Formula & Case & Theory & Remark & Electron affinity [eV] \\
\hline
SSeZr & sheet & hybrid DFT (HSE06) & doubtful & 4.97 \\